Simulation summary

Calculations on the etch step PF3(g) → F (on 1 Ge) + PF2 (on 1 Ge) (PF3 breaking its P-F bond) on (100)-oriented germanium with a bare surface of tilted dimers in p(2×2) periodicity (simulation box with 1.28 nm² in-plane area) with r2SCAN+rVV10 yield a scissile F–P bond length in the transition structure of 1.94 angstrom.
With r2SCAN+rVV10, we obtain for the etch step PF3(g) → F (on 2 Zn) + PF2 (on 1 O and 1 Zn) (PF3 breaking its P-F bond) on pristine wurtzite ZnO(10-10) (simulation box with 1.34 nm² in-plane area) (remark: the saddle covers only a later part of the step) a scissile F–P bond length in the transition structure of 2.41 angstrom.